| Crystal | Symmetry | Case | Theory | Work function [eV] |
|---|---|---|---|---|
| monoclinic Hf₂ZrO (010) | #9 | - | r2SCAN | 3.68 |
| tetragonal Ni₂PtGa (111) | #123 | - | r2SCAN | 4.87 |
| orthorhombic Nb₅In (110) | #65 | - | r2SCAN | 4.23 |
| hexagonal Th₅CoSb₃ (0001) | #193 | - | r2SCAN+rVV10 | 3.32 |
| HfAu | Pm-3m | (110) surface | PBEsol | 4.27 |
| monoclinic Pd₅B (121̄) | #14 | - | r2SCAN | 4.61 |
| Ca2ScO3 | P-3m1 | (01-11) surface | r2SCAN+rVV10 | 3.16 |
| tetragonal AcRh₂Sn₂ (201) | #129 | - | r2SCAN | 3.65 |
| monoclinic NdCuAg (312̄) | #12 | - | r2SCAN | 3.16 |
| tetragonal Ta₅Ga₃ (112) | #140 | - | r2SCAN | 4.16 |
| monoclinic Pt₆B (001) | #15 | - | r2SCAN | 5.69 |
| HfCuGeAs | P4/nmm | (102) surface | r2SCAN | 4.17 |
| hexagonal TiRu₆P₄ (112̄2) | #187 | - | r2SCAN | 4.50 |
| YAgSb2 | P4/nmm | (102) surface | r2SCAN | 4.16 |
| tetragonal ScZr₂Ga₂ (201) | #127 | - | r2SCAN | 4.19 |
| tetragonal HfZnAl₂ (101) | #123 | - | r2SCAN+rVV10 | 4.12 |
| Y3ZrPd12 | P4/mmm | (112) surface | r2SCAN | 4.01 |
| rhombohedral Sc₄N₃ (011̄8) | #166 | - | r2SCAN | 2.50 |
| orthorhombic RuSi₂ (110) | #64 | - | PBEsol | 4.90 |
| Sr3Rh8B6 | Fmmm | (011) surface | r2SCAN | 3.11 |
| cubic BaAuGa (210) | #198 | - | r2SCAN | 3.09 |
| hexagonal BaTaS₃ (213̄0) | #194 | - | r2SCAN | 3.58 |
| Ta2Co | I4/mcm | (101) surface, no spin | r2SCAN | 4.32 |
| orthorhombic TaWB (111) | #63 | - | r2SCAN | 4.76 |
| Li2SrZn2Si2 | R-3m | (0001) surface | r2SCAN | 3.23 |
| tetragonal In₂PbSe (103) | #122 | - | r2SCAN+rVV10 | 4.17 |
| orthorhombic Ca₂Au₃Ga₂ (112) | #63 | - | r2SCAN | 3.60 |
| tetragonal Zr₂Si (112) | #140 | - | r2SCAN | 3.29 |
| hexagonal HfBe₂ (101̄2) | #191 | - | PBEsol | 4.01 |
| cubic Fe₂MoAl (311) | #225 | - | r2SCAN | 4.06 |
| orthorhombic PdGe₂ (101) | #58 | - | r2SCAN+rVV10 | 4.70 |
| ScAu | Pm-3m | (110) surface | r2SCAN | 3.69 |